crystal, symmetry, method, n_BSE(589 nm)
Hf1 O4 Sn1, P2/c, HSE06+BSE, 2.040